DFT results

Calculations on Pr$_5$Si$_4$ (P6/mmm, no. 191) with r2SCAN meta-GGA (remark: 4f moments left out) yield a net magnetization of 0.12 μB/atom. With r2SCAN meta-GGA, we obtain for the (101) surface plane of Ta$_3$Co$_3$GaSiAs (P2$_1$2$_1$2$_1$, no. 19) (spin-paired calculation) an E$_{vac}$ − E$_F$ of 4.24 eV. With HSE06 hybrid DFT, we obtain for TiO2 (P6222) a calculated VBM–CBM gap of 5.12 eV. Measurements on TiO2 (phase not stated) find a band gap of 3.0 eV (bulk). Calculations on BaCaH$_4$ (P2$_1$/m, no. 11) with PBE0 yield a calculated VBM–CBM gap of 3.86 eV. Calculations on the (0001) surface plane of CsYO$_2$ (P6$_3$/mmc, no. 194) with r²SCAN+rVV10 yield an E$_{vac}$ − E$_{VBM}$ (semilocal DFT) of 2.04 eV and a semilocal EA of -1.28 eV. With r2SCAN meta-GGA, we obtain for Li$_3$La$_3$W$_2$O$_{12}$ (Ia$\bar{3}$d, no. 230) a V/N of 12.6 Å^3/atom. With r²SCAN+rVV10, we obtain for Ca$_2$GeSe$_4$ (Pnma, no. 62) a V/N of 28.6 Å^3/atom. Calculations on K$_{15}$Sc$_7$Ir$_8$O$_{30}$ (Cm, no. 8) with HSE06 hybrid DFT yield a calculated VBM–CBM gap of 3.60 eV. With r2SCAN meta-GGA, we obtain for PaCo3B2 (P6/mmm) a shear elastic modulus of 143 GPa and an elastic modulus of 361 GPa. Calculations on VRh$_4$Cu$_3$ (C2/m, no. 12) with r2SCAN meta-GGA yield a V/N of 12.9 Å^3/atom. Calculations on SrBeGe (P6$_3$/mmc, no. 194) with r2SCAN meta-GGA yield a ρ of 4.25 g cm⁻³, an energy relative to competing phases of 30 meV atom⁻¹, an E$_{coh}$ per atom of 3.61 eV per atom and a DOS at the Fermi level of 0.20 per eV per atom. With r2SCAN meta-GGA, we obtain for the (100) surface plane of Zr$_3$Si$_2$ (P4/mbm, no. 127) a γ$_{surf}$ of 2.17 J/m^2. Calculations on Sc2Ni2In (I41/amd) with r2SCAN meta-GGA yield a compression modulus of 100 GPa. With r2SCAN meta-GGA, we obtain for Hf$_5$SnSb$_3$ (P6$_3$/mcm, no. 193) a ρ of 11.82 g cm⁻³, an E$_{coh}$ per atom of 5.24 eV per atom and a DOS at the Fermi level of 0.583 per eV per atom. Calculations on the (1$\bar{1}$0) surface plane of TlAgMg$_3$Te$_5$ (P1, no. 1) with r²SCAN+rVV10 yield a γ$_{surf}$ of 0.42 J/m^2. With r2SCAN meta-GGA, we obtain for the (11$\bar{2}$0) surface plane of Ba$_2$Pd$_3$Ag$_{14}$ (R$\bar{3}$m, no. 166) a γ$_{surf}$ of 0.92 J/m^2. With r2SCAN meta-GGA, we obtain for AuVO4 (Imma) a calculated VBM–CBM gap of 0.00 eV. Calculations on Ni$_2$Mn$_2$Th$_5$N$_9$ (Immm, no. 71) with r²SCAN+rVV10 yield an E$_f$ of -1.40 eV per atom. With r²SCAN+U, we obtain for a neutral O vacancy in NiTh(BO3)2 (R-3) (O-rich) a formation energy of 7.51 eV. With r²SCAN+rVV10, we obtain for the (211) surface plane of V$_3$Ru$_8$Al$_3$Sn$_2$ (Pm$\bar{3}$m, no. 221) a γ$_{surf}$ of 2.91 J/m^2. Calculations on the (111) surface of Zr2As (P4/nmm) with r²SCAN+rVV10 yield a γ$_{surf}$ of 1.64 J/m^2. With r2SCAN meta-GGA, we obtain for a neutral C-site vacancy in PaCr$_4$C$_4$ (I4/m, no. 87) (μ_C at the C-rich limit) a formation energy of 1.70 eV. With r²SCAN+rVV10, we obtain for Cu$_2$Nb$_2$Se$_3$S (P2$_1$/m, no. 11) a net magnetization of 0.00 μB/atom. Calculations on the (10-11) surface of Zr3Os3SiP2 (P-62m) with r2SCAN meta-GGA yield a γ$_{surf}$ of 2.23 J/m^2.